Calculated properties

* NiPtTi2 (P21/m): PBEsol heat of formation -0.69 eV per atom